First-principles data

gaseous Si(iPr)Cl2 (name: dichloro(isopropyl)silicon) was studied in PBE0-D3(BJ)//ωB97X-D3(BJ) (remark: not checked against measurements), where its vertical ionization potential equals 8.20 eV, its adiabatic ionization potential equals 7.14 eV, its EA (vertical) equals 1.21 eV and its VDE of the anion equals 2.78 eV. the N2O/β-Si3N4(0001) adsorption system, bare surface (molecularly adsorbed at 0.67 per nm²) was studied in HSE06-D3//r²SCAN+rVV10 (remark: not checked against measurements; the surface is metastable, as it has a lower form), where its E_slab+ads − E_slab − E_ads,free equals -2.65 eV.